compound  space group  case  theory  result
Zn6BeS4Te3  Cm, No. 8  Cu dopant on a Zn site (site 3 of 6), 1 out of 12  r²SCAN  theoretical largest gap near EF 1.295 eV; theoretical E_gap (HOMO-LUMO) 0.000 eV
AgTi2  I4/mmm, No. 139  Si dopant on an Ag site, 1 out of 9  r²SCAN  unit cell dimension a 2.953 angstrom; length of lattice vector c 11.66 angstrom; average of the 12 shortest interatomic distances from the doping site 2.889 angstrom; volume change per atom -0.779 %